Simulation summary

Task: estimate the HSE06 on r2SCAN+rVV10 geometries result for B3-type AlN with cation-site occupancies of 4.17% Ca and 2.08% Ta (fully relaxed, single Al45Ca2TaN48 SQS) (remark: not checked against measurements).
Answer: relative energy with respect to the wurtzite phase 72.1 meV per formula unit

Task: estimate the HSE06 on r2SCAN+rVV10 geometries result for B3-type GaN with cation-site occupancies of 33.3% Mg and 16.7% Nb (fully relaxed, single Ga24Mg16Nb8N48 SQS) (remark: not checked against measurements).
Answer: relative energy with respect to the wurtzite phase 62.6 meV per formula unit

Q: What does PBEsol give for zinc blende AlN with Zr on 18.8% of the cation sites and compensating vacancies on 6.25% of the cation sites (stress-free, one quasi-random Al36Zr9N48 cell) (remark: not checked against measurements)?
A: The relative energy with respect to the wurtzite phase is 104.2 meV per formula unit.

Task: estimate the PBEsol result for B3-type AlN with cation-site occupancies of 12.5% Ca and 12.5% Si (fully relaxed, single Al36Ca6Si6N48 SQS) (remark: not checked against measurements).
Answer: relative energy with respect to the wurtzite phase 25.9 meV per formula unit

Q: What does r2SCAN+rVV10 give for cubic zinc-blende GaN with 45.8% of the cations substituted by Sc (fully relaxed, single Ga26Sc22N48 SQS) (remark: not checked against measurements)?
A: The relative energy with respect to the wurtzite phase is 82.0 meV per formula unit.

Q: What does HSE06 on r2SCAN+rVV10 geometries give for B3-type GaN with cation-site occupancies of 16.7% Zn and 8.33% Ta (fully relaxed, single Ga36Zn8Ta4N48 SQS) (remark: not checked against measurements)?
A: The relative energy with respect to the wurtzite phase is 68.7 meV per formula unit.

Q: What does PBEsol give for zinc blende AlN with Zn on 18.8% of the cation sites and compensating vacancies on 6.25% of the N sites (stress-free, one quasi-random Al39Zn9N45 cell) (remark: not checked against measurements)?
A: The relative energy with respect to the wurtzite phase is 73.7 meV per formula unit.

Q: What does r2SCAN give for layered hexagonal (held flat) Zn0.67Mg0.33O with uncompensated vacancies on 2.08% of the O sites (fully relaxed, single Zn32Mg16O47 SQS) (remark: not checked against measurements)?
A: The relative energy with respect to the wurtzite phase is 57.1 meV per formula unit.